Calculations on the elementary step NH3* + I* → NH2* + HI* on TiSi(210) with Si termination (b < c < a setting) with harmonic transition-state theory on rev-vdW-DF2 (remark: this method missed its lab check on barriers; a lower minimum lies just before the saddle) yield a lg(k_f/s⁻¹) at 200 °C, site-normalised, unit coverages of -3.6, a lg(k_f/s⁻¹) at 300 °C, site-normalised, unit coverages of -0.7 and a lg(k_f/s⁻¹) at 400 °C, site-normalised, unit coverages of 1.3. With harmonic transition-state theory on optB88-vdW//rev-vdW-DF2, we obtain for Ta(NH2)F2* decomposition to TaF2* and NH2* over the N-terminated (10-11) facet of epsilon-TaN (remark: the same calculation in rev-vdW-DF2 missed its lab check on barriers) a log10 k_fwd (s⁻¹) at 200 °C of 7.0, a log10 k_fwd (s⁻¹) at 300 °C of 8.0, a log10 k_fwd (s⁻¹) at 400 °C of 8.7 and a lg(k_rev/s⁻¹) at 300 °C, site-normalised, unit coverages of 5.5. Calculations on the reaction MoH2Cp2* + O* → MoH2(cyclo[CCHCHCHCH])(Cp)* + OH* on Mo(111) with harmonic transition-state theory on RPBE//rev-vdW-DF2 yield a lg(k_f/s⁻¹) at 200 °C, site-normalised, unit coverages of 7.6, a lg(k_f/s⁻¹) at 300 °C, site-normalised, unit coverages of 8.5, a lg(k_f/s⁻¹) at 400 °C, site-normalised, unit coverages of 9.2 and a lg(k_rev/s⁻¹) at 300 °C, site-normalised, unit coverages of -4.4. Calculations on the reaction Ir(C2H4)2(Cp)* → Ir(C2H4)2* + (Cp)* on Al/Ir-terminated IrAl(110) with harmonic transition-state theory on rev-vdW-DF2 (remark: this method missed its lab check on barriers; the path may rise further; a lower path, on which other bonds change too, may exist; only an estimate, as no saddle converged) yield a log10 k_fwd (s⁻¹) at 200 °C of -2.9, a log10 k_fwd (s⁻¹) at 300 °C of -0.3, a log10 k_fwd (s⁻¹) at 400 °C of 1.5, a lg(k_rev/s⁻¹) at 300 °C, site-normalised, unit coverages of -17.4 and a log10 of the probability of reaction per surface impingement from the gas at 300 °C of -12.5.